DFT results

formula; space group; case; theory; E_vac − E_CBM [eV]
Mg2Zn3Te5 (100) surface; I-4m2; t_film = 8.8 Å; r2SCAN; 3.26